Calculated properties

Formula; Case; Theory; Remark; Result
one Mn atom on defect-free freestanding single-layer InSe; -; HSE06+rVV10 on r2SCAN+rVV10 geometries; "the same calculation in r2SCAN+rVV10 missed its lab check; the top is a crossing of two electronic states; may not be converged"; energy relative to the free atom (at the transition state for passing through) -0.06 eV
reaction Mo((CH3)3CN)2(N(CH3)2)* → Mo((CH3)3CN)2* + N(CH3)2* on Mo/N-terminated β-Mo2N(001); -; rev-vdW-DF2; "this method missed its lab check; the program warned about an electronic state"; activation barrier from the adsorbed reactant 0.70 eV
α-quartz SiO2; Cu_i–N_O, ground-state configuration in each charge state; DD-r2SCAN; not checked against measurements; "relaxation volume (charge 0) 17.7 Å³; slope of the formation energy with tensile biaxial strain in the (001) plane (charge 0) -87 meV/%; slope of the formation energy with tensile strain under uniaxial stress along [100] (charge 0, minimum over orientations) -39 meV/%; slope of the formation energy with tensile strain under uniaxial stress along [100] (charge 0, maximum over orientations) -35 meV/%"
4H-SiC(0001), with one H on each top Si atom, after replacing 9.2 H per nm² by F; reaction H(surface) + 1/2 F2(g) → F(surface) + 1/2 H2(g), 0.98 nm² supercell; rev-vdW-DF2//r2SCAN+rVV10; "r2SCAN+rVV10 missed its lab check on metals; a rebuilt layer, which a real surface needn't reach; on the hexagonally stacked one of this polytype's two terraces"; mean reaction energy (from zero up to this coverage) -3.98 eV